Computed values

[DFT-PBE] Hf₂TiGeO₈ (space group P1, #1): energy of mixing from HfTiO4 and HfGeO4 in the Pc structure = -0.020 meV/atom